hydrogen interstitial (H_i) in the vicinity of the bixbyite In2O3(001)–amorphous Al2O3 interface, depth 2.3 Å in bixbyite In2O3 (from interface 1), 1 O neighbours at q = +1, 2 In neighbours at q = -1
functional: HISS
remark: one site in one model; shallow levels aren't counted
stable charge across the gap of bixbyite In2O3: 1 e